FeSi2 [Cmce], temperature: 600, bands: hse06, doping: 19; Boltzmann transport at a constant relaxation time (r2SCAN's bands fitted to HSE06's, with spin-orbit coupling); Seebeck coefficient at 600 K and a hole concentration of 10¹⁹ cm⁻³ in the constant relaxation time approximation: 371 μV K⁻¹; hole conductivity effective mass at 600 K and a carrier concentration of 10¹⁹ cm⁻³: 0.59 m0; Fermi surface complexity factor at a hole concentration of 10¹⁹ cm⁻³ and 600 K: 1.9; p-type PF_max (600 K, τ = 10 fs): 34.8 μW/(cm K²); maximum p-type power factor along the best axis at 600 K (τ = 10 fs): 43.1 μW/(cm K²); ratio of the maximum p-type power factor along the best axis to the worst-axis power factor at the same carrier concentration and 600 K: 1.9
thortveitite-type indium disilicate; r²SCAN; lattice thermal conductivity along the a axis at room temperature from the Boltzmann transport equation with r2SCAN: 9.07 W/m·K; lattice thermal conductivity along the b axis at room temperature (BTE, r2SCAN): 7.71 W/m·K; lattice thermal conductivity κ<sub>L</sub> in the c direction at room temperature from the phonon BTE with the r2SCAN functional: 10.57 W/m·K; phonon mean free path at 50% cumulative lattice thermal conductivity at room temperature (BTE, r2SCAN): 56.7 nm; average LTC at room temperature excluding isotope scattering, from r2SCAN Boltzmann transport calculations: 9.21 W/m·K; four-phonon scattering fraction for heat-carrying modes at room temperature from the Boltzmann transport equation with r2SCAN: 12.7 %
La<sub>3</sub>Sc<sub>2</sub>Ga<sub>3</sub>O<sub>12</sub> garnet; r²SCAN; ρ<sub>calc</sub>: 5.67 g cm⁻³; decomposition energy (negative if stable): -36 meV/atom; cohesive energy: 6.35 eV per atom
SnHgLi<sub>2</sub>Te<sub>4</sub> [I-42m, no. 121]; r²SCAN; ρ<sub>calc</sub>: 5.31 g cm⁻³; decomposition energy (negative if stable): -8 meV/atom; cohesive energy: 2.57 eV per atom